DFT results

PBEsol predicts that Bi2FeBa3O9 (P-3m1) has a DOS within ~0.4 eV of E_F of 0.192 states/eV per atom, a spin polarization P close to the Fermi level of -41.73 %, a G_H of 62.40 GPa, a Young's modulus E in the Hill approximation of 160.8 GPa, a C11 of 208.1 GPa and a C12 of 90.34 GPa. PBEsol predicts that CuTi4AgPt4 (Pmm2) has a DOS within ~0.4 eV of E_F of 0.893 states/eV per atom, a G_H of 72.52 GPa, a Young's modulus E in the Hill approximation of 193.2 GPa, a highest zone-center phonon frequency of the computed cell of 280.1 cm^-1, an isotropic Poisson ratio (VRH) of 0.332 and a polycrystalline longitudinal sound velocity of 4.760 km s⁻¹.